DFT results

YScHf2P4 (yttrium scandium hafnium phosphide) in P2/m, neutral Hf on the Sc site, 32-atom cell / r2SCAN / average DOS within approximately ±0.4 eV of the Fermi level 0.336 states/eV per atom
MgCu8In3 in P3m1 / HISS / average DOS within approximately ±0.4 eV of the Fermi level 0.187 states/eV per atom
Ba-Pd-Cu compound BaPd2Cu3 in P6/mmm / PBEsol / average DOS within approximately ±0.4 eV of the Fermi level 0.315 states/eV per atom
CoNi3CuAl5 in P4mm, Au substituting for Ni (site 1 of 3), 1 in 12 / r2SCAN / average DOS within approximately ±0.4 eV of the Fermi level 0.344 states/eV per atom / spin polarization near EF 1.59 % / net μ_spin per cell 2.454 Bohr magnetons / maximum site-projected spin moment 0.806 Bohr magnetons
Hf3Ir2Au3 in P-62m / MS1 (remark: doubtful) / average DOS within approximately ±0.4 eV of the Fermi level 0.467 states/eV per atom
Mg-Hf-Zn compound MgHfZn2 in Fm-3m, Cu substituting for Mg, 1 in 8 / HSE06 / average DOS within approximately ±0.4 eV of the Fermi level 0.257 states/eV per atom
Hf5TiN6 in P2/m / optB88-vdW / average DOS within approximately ±0.4 eV of the Fermi level 0.331 states/eV per atom
Zn-Ga-Mg compound Zn2GaMg in P-1 / r2SCAN / average DOS within approximately ±0.4 eV of the Fermi level 0.301 states/eV per atom
SrSc2FeO6 (strontium scandium iron oxide) in R-3, neutral vacant Sc site, 30-atom cell / r2SCAN+rVV10 / average DOS within approximately ±0.4 eV of the Fermi level 0.030 states/eV per atom / spin polarization near EF -67.01 % / net μ_spin per cell 9 Bohr magnetons / maximum site-projected spin moment 2.451 Bohr magnetons
Cu-In compound Cu7In6 in R-3m, Zn substituting for In (16-fold site), 1 in 24 / BEEF-vdW / average DOS within approximately ±0.4 eV of the Fermi level 0.338 states/eV per atom
Ti-Al compound TiAl2 in P63/mmc / HSE06 / average DOS within approximately ±0.4 eV of the Fermi level 0.276 states/eV per atom
Sr4In2N (strontium indium nitride) in I41/amd, B substituting for N, 1 in 4 / HSE06 (remark: doubtful: a missing or small moment may come from starting with too little spin, or none) / average DOS within approximately ±0.4 eV of the Fermi level 0.521 states/eV per atom